First-principles data

Crystal  Space group  System  Method  Remark  Result  measured
orthorhombic ordered Ta0.5Nb0.5C  Pmma  -  PBE  -  density of states N(E) averaged over approximately EF ± 0.2 eV 0.378 states/eV per atom  -
monoclinic WCrGa8 intermetallic  C2/m  -  PBE  -  density of states N(E) averaged over approximately EF ± 0.2 eV 0.362 states/eV per atom; spin polarisation in the vicinity of the Fermi level -12.70 %; largest on-site spin moment 1.876 μ_B  -
hexagonal LaCu3Pt2 intermetallic  P6/mmm  under uniaxial strain of +1.6% in the [1-100] direction, other dimensions fixed  r2SCAN  -  density of states N(E) averaged over approximately EF ± 0.2 eV 0.282 states/eV per atom; E_strained − E_unstrained 2.456 meV per atom; uniaxial stress (tension positive) 3.076 GPa  -
AuFeOS  R3m  +1.2% biaxial strain in the (0001) plane  rev-vdW-DF2  doubtful: the average over energy may be far from the value at the Fermi level itself, and can even change the other way  density of states N(E) averaged over approximately EF ± 0.2 eV 0.425 states/eV per atom; Fermi-surface average of vF 2.847 10⁵ m/s; spin polarisation in the vicinity of the Fermi level -28.29 %  -
face-centered cubic Pt  -  -  r2SCAN+rVV10  -  density of states N(E) averaged over approximately EF ± 0.2 eV 1.729 states/eV per atom; Fermi-surface average of vF 4.341 10⁵ m/s; VRH shear modulus G 58.38 GPa; Young's modulus (Voigt–Reuss–Hill average) 163.9 GPa; elastic tensor component C11 346.4 GPa; elastic tensor component C12 252.5 GPa  shear modulus = 61 GPa (fcc, commercial purity), Young's modulus = 168 GPa (293 K), C11 = 347 GPa (cubic, single crystal, 298 K), C12 = 251 GPa (cubic, single crystal, 298 K)
SrCaTa2O6  Imm2  -  LAK  -  density of states N(E) averaged over approximately EF ± 0.2 eV 0.279 states/eV per atom  -
tetragonal HgCuSTe  P-4m2  -  revPBE  -  density of states N(E) averaged over approximately EF ± 0.2 eV 0.554 states/eV per atom  -
monoclinic Si5C3  Pm  under an applied pressure of 6 GPa  r2SCAN  -  density of states N(E) averaged over approximately EF ± 0.2 eV 0.223 states/eV per atom  -
BaZrTe6  Amm2  +1.5% biaxial strain in the (001) plane  PBE  -  density of states N(E) averaged over approximately EF ± 0.2 eV 0.444 states/eV per atom  -
trigonal Ge3C  P3m1  strained +3.38% in shear between [11-20] and [1-100]  PBE  -  density of states N(E) averaged over approximately EF ± 0.2 eV 0.146 states/eV per atom; E_strained − E_unstrained 2.890 meV per atom; shear component of the stress tensor 1.574 GPa  -
TiNbCN  R3m  -  PBE  -  density of states N(E) averaged over approximately EF ± 0.2 eV 0.356 states/eV per atom  -
Sn5Si2C  P3m1  -  PBEsol  -  density of states N(E) averaged over approximately EF ± 0.2 eV 0.311 states/eV per atom  -